Computed values

crystal & symmetry & case & theory & remark & result \\
\hline
gas-phase reaction MoO2Br2 + Si(NH2)4 → MoO2(NH2)Br + SiBr(NH2)3 & - & second reactant: a molecular model of an amino group; surface modeled: silicon nitride & ωB97M-V//ωB97X-D3(BJ) & not checked against measurements; the pair has a much lower bound form, so the molecule may stay on the site instead & heat of reaction ΔH at 298 K 3.4 kJ/mol; Gibbs free energy change for the reaction at 100 °C and 1 bar -6.5 kJ/mol; Gibbs free energy change for the reaction at 200 °C and 1 bar -9.4 kJ/mol; Gibbs free energy change for the reaction at 300 °C and 1 bar -12.3 kJ/mol; Gibbs free energy change for the reaction at 400 °C and 1 bar -15.3 kJ/mol \\
In-Ga-Zn oxide (amorphous, 2:3:1 metal atomic ratio) & - & In atom (bonded to 6 O at 2.09 to 2.48 Å), quenched structure 7, no defects & HSE06 on r2SCAN geometries & such values missed their lab check, which had only other elements; a learned potential made the glass & ¹¹⁵In quadrupole coupling C_Q (eQV_zz/h) 128 MHz \\
In-Ga-Zn oxide (amorphous, 3:2:1 metal atomic ratio) & - & O atom (bonded to 2 In and 1 Ga; 3.06 Å from the defect) at an O vacancy holding one H (charge -1; as H on metal; the missing O was bonded to 2 In, 1 Ga and 1 Zn; nearest metals Ga at 2.1 Å, In at 2.1 Å, Zn at 2.5 Å, In at 2.5 Å and In at 3.6 Å) & DFT (r2SCAN) & such values missed their lab check; a learned potential made the glass; metals trap two of the electrons, and in HSE06 such forms are almost never as stable as charge +1; includes a lasting rearrangement of the glass & NQCC C_Q for ¹⁷O 5.28 MHz; EFG asymmetry parameter η 0.23 \\
amorphous Si$_{3}$N$_{4}$ with surface concentrations [F] = 4.3 nm⁻² and [NH] = 4.3 nm⁻² & - & etch step (*N)2(*NH)SiF + HF(g) + H2O(g) → (*N)(*NH)SiF2 + *NH + H2O(g) (HF breaking the Si-N back bond (to *N), with H2O as the proton's relay), fourfold-coordinated Si, initially 1.59 Å from F and 1.69/1.80/1.84 Å from its N neighbors, 1.80 Å bond dissociates, 1.16 nm² simulation cell & transition-state theory on RPBE//r2SCAN+rVV10 & r2SCAN+rVV10 missed its lab check on barriers; a lower path may exist; its edge-sharing tetrahedra may be unusually reactive; one patch of a glass that a learned potential made; one site of one small amorphous model; the surface is metastable, as it has a lower form & log₁₀ of the surface reaction rate constant k (s⁻¹) from the adsorbed state at 25 °C -14.1; log₁₀ of the surface reaction rate constant k (s⁻¹) from the adsorbed state at 250 °C -3.1; log₁₀ of the surface reaction rate constant k (s⁻¹) from the adsorbed state at 600 °C 2.6 \\
reactant complex (RC) of the silylation InF$_{3}$(g) + SiH$_{2}$Cl$_{2}$(g) → In(SiHCl$_{2}$)F$_{2}$(g) + HF(g) & - & spin multiplicity 1 & ωB97X-D3(BJ) & - & hydrogen–fluorine distance for the bond that the reaction forms 2.46 angstrom; Mayer bond order of the H–F bond formed in the reaction 0.00 \\
an uncharged 180° domain wall in an NbOI2-type monolayer of NbOCl2 & - & at +4% strain along the metal-oxygen chain axis with the other axis held, started within a pair of chains, two walls per 2 cells & r2SCAN+rVV10 & not checked against measurements; the wall may be at a saddle, and functionals differ widely & domain wall energy (negative if stripe domains are favored) 2.38 meV/Å; maximum polar displacement between domain walls normalized to the single-domain value 0.99 \\
Al$_{2}$O$_{3}$/In$_{0.5}$Ga$_{0.5}$As(110) interface & - & Ga dangling bond (backed by three As) with Si in place of the Ga (charge +2; 1.4 Å into the In0.5Ga0.5As from the interface; nearest its centre are Si at 0.0 Å, As at 2.3 Å and As at 2.3 Å) in a stack & PBEsol on HSE06 geometries & atoms' shifts narrowly missed their lab check; one small model of the interface; the alloy is an ordered stand-in & defect-induced initial-state As 3d binding-energy shift for one atom 2.3 Å from the defect center (3rd highest value among 3 site types at that distance) 0.91 eV; initial-state contribution to the defect-induced As 3d binding-energy shift ΔE$_{B}$ of an individual atom 2.3 Å from the defect center (algebraically 2nd highest of 3 distinct shifts at that distance) 1.01 eV; defect-induced ΔE$_{B}$(As 3d) (initial state, one atom 2.3 Å from the defect center, highest of 3 distinct values there) 1.08 eV; defect-induced In 3d BE shift without final-state effects (mean of 2 atoms 3.6 Å from the defect center) 0.56 eV; defect-induced initial-state Ga 2p core-level shift for one atom 3.7 Å from the defect center 0.56 eV; defect-induced Ga 2p BE shift without final-state effects (mean of 2 atoms 4.1 Å from the defect center) 0.62 eV \\
gas-phase Si(CH$_{3}$)$_{3}$(N(CH$_{3}$)$_{2}$) + CH$_{3}$SH ⟶ Si(CH$_{3}$)$_{3}$(SCH$_{3}$) + HN(CH$_{3}$)$_{2}$ & - & - & transition-state theory with Eckart tunneling on ωB97M-V//ωB97X-D3(BJ) & this method missed its lab check on rates; part of the path wasn't followed, so the barrier may be higher & log10 of the high-pressure-limit rate constant (cm³ molecule⁻¹ s⁻¹) at 100 °C -27.6; log10 of the high-pressure-limit rate constant (cm³ molecule⁻¹ s⁻¹) at 200 °C -25.1; log10 of the high-pressure-limit rate constant (cm³ molecule⁻¹ s⁻¹) at 300 °C -23.4; log10 of the high-pressure-limit rate constant (cm³ molecule⁻¹ s⁻¹) at 400 °C -22.2 \\
hexagonal lanthanum(III) oxide & P$\bar{3}$m1, #164 & Va$_{La}$–F$_{O}$, charge -3, spin 1/2, on the O site with 4 La at a mean 2.39 Å, about Cs symmetry, nucleus: La with 7 O at 2.31 to 2.72 Å, 3.96 Å from the atom with the most spin, mean of 2 alike & r2SCAN on HSE06 geometries & hardly checked against measurements for such a metal; the orbital term is left out, and may be large; the isotropic part lacks core polarization & A$_{iso}$(¹³⁹La) 15.8 MHz; anisotropic ¹³⁹La hyperfine coupling constant b (A∥ = a + 2b) 0.19 MHz \\
In-Ga-Zn oxide (amorphous, 3:1:2 metal atomic ratio) & - & In atom (bonded to 6 O; to 5 O without the defect; 3.98 Å from the defect) at an O vacancy holding two H (charge +2; as one H on metal and a hydroxyl; the missing O was bonded to 4 In; nearest metals In at 2.1 Å, In at 2.3 Å, In at 2.3 Å, In at 2.6 Å and Ga at 3.5 Å) & LAK on r2SCAN geometries & such values missed their lab check, which had only other elements; a learned potential made the glass & ¹¹⁵In quadrupole coupling C_Q (eQV_zz/h) 126 MHz \\
Mo at a (11$\bar{2}$1)[1$\bar{1}$00] STGB in hcp Ru & - & substitutional at Ru site, 2.39 solute atoms/nm² & DFT (r2SCAN) & - & shortest molybdenum-ruthenium distance 2.53 angstrom; Bader-analysis charge state of the molybdenum solute (negative = electrons gained) 0.86 e; increase in normal expansion over the pure, solute-free grain boundary 0.02 angstrom \\
W substituting for Al at the coincidence interface of Al-terminated θ-CuAl2(001) with Ta-terminated WC-type TaN(0001) & - & one solute atom per 1.08 nm², matched at 3:15 surface cells, rotated by 15°, TaN strained by 0.1% and -3.7% & DFT-PBEsol & the same calculation in r2SCAN missed its lab check; an idealized interface, with no sites tried inside the TaN; a lower, rearranged form isn't counted; the conductor would break within itself first; the fracture surfaces are metastable & change in Griffith work of interfacial separation per solute atom (Rice-Wang, negative if embrittling), solute on the CuAl$_{2}$ fracture surface -0.75 eV \\
low quartz (silicon dioxide) & - & O$_{i}$–Zr$_{Si}$, M$_{tot}$ = 1 μ_B at q = -1, M$_{tot}$ = 0 μ_B at q = -2, metastable state at q = -1 & DD-r2SCAN & - & offset ΔQ of the potential energy curve minima for charge states -1 and -2 3.49 amu^½ Å; peak atomic displacement for the -1/-2 charge-state pair 0.40 angstrom \\
In-Ga-Zn oxide (amorphous, 1:3:6 metal atomic ratio) & - & O atom (bonded to 2 Ga and 2 Zn; 3.66 Å from the defect) at an O vacancy (charge 0; the missing O was bonded to 1 Ga and 3 Zn; nearest metals Zn at 1.5 Å, Ga at 2.2 Å, Zn at 2.4 Å, Zn at 2.6 Å and Ga at 3.1 Å) & DFT (r2SCAN) & such values missed their lab check; a learned potential made the glass; it may ionize in a larger cell & NQCC C_Q for ¹⁷O 3.66 MHz; EFG asymmetry parameter η 0.64 \\
β-gallia & - & Ti$_{Ga}$–Li$_{Ga}$, charge +1, spin 1, on the Ga site with 4 O at a mean 1.84 Å and the Ga site with 6 O at a mean 2.00 Å, about C1 symmetry, nucleus: O with 2 Ga at 1.89 to 2.01 Å and 1 Li at 1.95 Å, 3.06 Å from the atom with the most spin & r2SCAN on HSE06 geometries & in a test radical the isotropic part was over 25% off the all-electron value & isotropic ¹⁷O hyperfine constant A$_{iso}$ -51.3 MHz; uniaxial hyperfine constant b of the oxygen-17 nucleus (A∥ = a + 2b) -56.4 MHz \\
In-Ga-Zn oxide (amorphous, 2:1:1 metal atomic ratio) & - & hydroxyl's H at interstitial H (charge -1; with two electrons trapped on metals) & DFT (r2SCAN) & such values missed their lab check, which had only other elements; a learned potential made the glass; most sites may ionize in a larger cell; some sites aren't minima in HSE06; most sites include a lasting rearrangement of the glass; most sites are probably less stable than at charge +1 & size of the quadrupole coupling C_Q of ²H (mean over the 4 sites where its O is bonded to 1 In, 1 Ga and 1 Zn) 0.261 MHz; avg. absolute ²H QCC (C_Q, 4 sites, attached O bonded to 1 In + 2 Zn) 0.214 MHz \\
Ge(100)(2×1) with two H atoms per dimer (one on each Ge) & - & etch step (*Ge)2(*GeH)Ge• + C2F6(g) → (*Ge)2(*GeH)GeF + CF3(CF2)(g) (the dangling bond taking F from C2F6), simulation box with 1.28 nm² in-plane area & transition-state theory on HSE06-D3(BJ)//r2SCAN+rVV10 & this method missed its lab check on barriers; semilocal DFT tends to lower or remove radicals' barriers & decadic logarithm of the barrier-crossing frequency per vacant site in s⁻¹ from the gas at 1 Torr and 25 °C -20.3; decadic logarithm of the barrier-crossing frequency per vacant site in s⁻¹ from the gas at 1 Torr and 250 °C -10.4; decadic logarithm of the barrier-crossing frequency per vacant site in s⁻¹ from the gas at 1 Torr and 600 °C -4.9; log₁₀ of the surface reaction rate constant k (s⁻¹) from the adsorbed state at 25 °C -12.0; log₁₀ of the surface reaction rate constant k (s⁻¹) from the adsorbed state at 250 °C -1.2 \\
CH$_{2}$OH on CO-precovered Ir(111) (7.8 CO/nm²) & - & slab area 1.03 × 10⁻¹⁴ cm² per cell & optB88-vdW//rev-vdW-DF2 & the same calculation in rev-vdW-DF2 missed its lab check on clean surfaces; the layer rearranges into a higher form than its reference, and a lower one may exist & formation energy relative to CH$_{4}$(g), H$_{2}$O(g) and H$_{2}$(g) 1.14 eV; change in adsorption energy relative to the clean surface (positive = weaker binding) 0.40 eV \\
hydroxylated alpha-Al$_{2}$O$_{3}$ (0001) carrying 15.3 × 10¹⁴ bridging OH/cm² & - & band of the rock of CH3 bonded to Si (the 2nd highest in wavenumber of 3 such; 2 modes per cell) at the reacting site before the step O-SiMe3* + Al2Me6 → O-Al2Me5* + SiMe4 (earlier: SiMe3(NMe2) binds at O-H and loses NMe2 as HNMe2), computational cell 1.4 nm² in area & DFT-PBEsol & not checked against measurements & IR band intensity per simulation cell (electric field along the surface normal) 4.2 km/mol \\
net deposition reaction PtF$_{6}$ (g) + 3⁄2 CH$_{3}$OH (g) -> Pt (s) + 3⁄2 CO (g) + 6 HF (g) & - & - & RPBE//rev-vdW-DF2 & this method missed its lab check, putting depositions too far uphill & ΔE$_{el}$ for the reaction -6.43 eV; reaction Gibbs energy at 200 °C with all gaseous species at partial pressures of 1 bar -9.99 eV; reaction Gibbs energy at 300 °C with all gaseous species at partial pressures of 1 bar -10.67 eV; reaction Gibbs energy at 400 °C with all gaseous species at partial pressures of 1 bar -11.36 eV \\
vitreous HfAl$_{2}$O$_{5}$ & - & one Kr atom, solute at rest in its lowest-energy site in one amorphous cell, centred 2.09 Å from the nearest atom of the solute-free host, minimum solute–host separation r(Kr–O) = 2.62 Å & r2SCAN+rVV10 & a learned potential made the glass; bonds of the glass change & harmonic wavenumber ν̃ of the highest-frequency guest mode in a rigid glass matrix 200 cm^-1; harmonic vibrational frequency of the guest's 2nd highest mode with the glass atoms frozen 170 cm^-1; 3rd highest harmonic normal-mode frequency of the gas species with the glass network fixed 140 cm^-1 \\
silver interstitial near the heterointerface of an amorphous Al$_{2}$O$_{3}$ film on amorphous InGa$_{3}$Zn$_{2}$O$_{8}$ & - & 1.5 Å into the amorphous InGa3Zn2O8 from interface 2, bonded to 4 O at charge +3, bonded to 3 O + 1 Zn at charge +1, Fermi level at the VBM of amorphous InGa3Zn2O8, against fcc Ag & hybrid DFT (HSE06) & one site in one model; includes a wider rearrangement of the stack; a hybrid's energy for a metal is a doubtful reference; not checked against measurements & defect formation energy E$_{f}$ for q = +1 -1.32 eV \\
Si (silicon) & - & Ir$_{Si}$, M$_{tot}$ = 0 μ_B at q = +1, M$_{tot}$ = 1 μ_B at q = 0 & DD-r2SCAN & such values missed their lab check & PL FWHM (0 K, electron capture, initial charge +1) 0.11 eV; photoluminescence linewidth at 0 K for recombination of a valence-band hole with the defect in charge state 0 0.11 eV \\
a parallel bilayer of CdCl2 on HfSe2 in AbC AbC stacking & - & sites lettered from the bottom, anions in capitals, strained to a common lattice & optB86b-vdW & not checked against measurements; sensitive to the choice of valence shells & distance from the top atomic plane of the lower layer to the bottom atomic plane of the upper layer 3.044 angstrom \\
a-La$_{2}$O$_{3}$/a-HfO$_{2}$ interface with a nearby oxygen vacancy & - & interface 1, depth 3.5 Å into a-La$_{2}$O$_{3}$, 4 lanthanum neighbors & HISS & one site in one model; includes a wider rearrangement of the stack; not converged with the cell's size; the same calculation in HSE06 missed its lab check & U_eff (q = 0) 0.68 eV; U_eff (q = -1) -0.28 eV \\
SiH$_{3}$CH$_{3}$ adsorbed on Ni/Si-terminated NiSi(111) precovered with 1.9 (EtCp) per nm² & - & slab area 1.54 × 10⁻¹⁴ cm² per cell & rev-vdW-DF2 & this method missed its lab check on clean surfaces; the clean surface's cell may differ in width; it binds differently on the clean surface & change in adsorption energy relative to the clean surface (positive = weaker binding) 0.04 eV \\
substitutional N on the O site near the interface of Al$_{2}$O$_{3}$ on Al$_{0.25}$Ga$_{0.75}$N(0001) & - & 1.0 Å into the amorphous Al2O3 from interface 1, the Ga face, (0001), of Al0.25Ga0.75N against Al2O3, at a site bonded to 2 Al + 1 Ga, Fermi level at the VBM of Al0.25Ga0.75N, against N2 molecules and O2 molecules & DFT (r2SCAN) & one site in one model; not checked against measurements & defect formation energy E$_{f}$ for q = 0 4.67 eV; defect formation energy E$_{f}$ for q = -1 6.54 eV \\
Cu-doped ZnTe (F-43m, 6.25% of Zn sites substituted, 1.1×10²¹ cm⁻³) & - & periodic impurity array (q = 0), undoped r2SCAN+rVV10 latt. params., w/o SOC & TASK on r2SCAN geometries & not checked against measurements & conduction band energy at the L point with respect to the CBM in the pristine host 0.263 eV; doping-induced shift of the L valley relative to the conduction band edge -0.007 eV \\
HfO2 & Pca21 & Si on Hf's site next to Si on Hf's site, charge -2, C1 symmetry, local vibrational mode: the 6th highest of 7 & DFT (r2SCAN) & may lie within the host's longitudinal optical band & mode KE fraction on one nearby O 0.28; squared amplitude of the normalised mass-weighted eigenvector on one O atom at a distance of 1.68 Å from the defect Si 0.12; fraction of the mode's kinetic energy on the defect Si atom that is farther from its nearest O 0.08; squared amplitude of the normalised mass-weighted eigenvector on one O atom at a distance of 1.69 Å from the defect Si 0.06; mode kinetic energy fraction on the defect Si with the shorter nearest-neighbor Si–O distance 0.05; squared amplitude of the normalised mass-weighted eigenvector on one O atom at a distance of 1.66 Å from the defect Si 0.04 \\
a-InZnO (In:Zn = 1:1) & - & In atom (bonded to 6 O at 2.12 to 2.42 Å), quenched structure 5, no defects & HSE06 on r2SCAN geometries & such values missed their lab check, which had only other elements; a learned potential made the glass & ¹¹⁵In quadrupole coupling C_Q (eQV_zz/h) -61 MHz \\
fluorinated monoclinic ZrO$_{2}$(001), with 7.5 bridging F per nm², after replacing 3.7 O per nm² by 2 F each & - & periodic surface cell, 1.07 nm² in area & RPBE//r2SCAN+rVV10 & - & ΔE$_{vac}$ vs. the unmodified surface (referenced to the potential deep in the slab) 1.27 eV \\
SiH$_{2}$I$_{2}$* scission to SiH$_{2}$I* + I* on Si-terminated RhSi (011) (MnP structure type, axis convention b < a < c) precovered by 10.1 F nm⁻² & - & slab area 1.58 × 10⁻¹⁴ cm² per cell & harmonic transition-state theory on rev-vdW-DF2 & this method missed its lab check on clean surfaces' barriers; the surface itself rearranges; the layer rearranges into a lower form than its reference; the layer has a lower arrangement that the search missed; the barrier may be too high, as the path starts above the reactants' lowest state; counts from the reactant's rearranged layer; the top may be too high, as its layer is in a higher form than the reactant's; may include a further rebuilding of the surface & log10 k$_{f}$(200 °C) in s⁻¹ -21.6; log10 k$_{f}$(300 °C) in s⁻¹ -15.8; log10 k$_{f}$(400 °C) in s⁻¹ -11.7 \\